| Crystal | Space group | System | Functional | Remark | Result |
|---|---|---|---|---|---|
| Hf6NiGe2 | P-62m | - | DFT (PBEsol) | without LO-TO splitting | highest-frequency Γ mode without LO–TO splitting 224 1/cm |
| MgIr2 | #227 | - | hybrid DFT (HSE06) | doubtful: it includes the strain energy of another functional's geometry | E_f -0.19 eV/atom |
| c-Zr3N4 | I-43d | +2% biaxial strain in the (001) plane, other dimensions held | DFT (r2SCAN) | without LO-TO splitting | highest-frequency Γ mode without LO–TO splitting 668 1/cm |
| InB2N2P | #119 | - | DFT (r2SCAN) | - | E_f -0.09 eV/atom |
| MgZr2Cu | #99 | - | DFT (PBEsol) | - | electrical resistivity at 300 K 32.3 μΩ·cm |
| LaMn2SbAs | Cmcm | - | HISS | doubtful | volume per atom 23.9 Å3/atom |
| Ti2CoAl3 | #123 | - | DFT (r2SCAN) | - | theoretical density 4.520 g/cm^3; mean NN distance 2.627 Å; a 2.811 Å; c 10.96 Å; mean bond length between the Ti site and its 12 nearest neighbours 2.830 Å |
| LaAu2Zn2 | I4/mmm | +1.5% uniaxial strain along [001], other dimensions held | vdW-DF-cx | - | near-Fermi-level density of states (DOS, window half-width ≈ 0.2 eV) 0.562 states/eV per atom |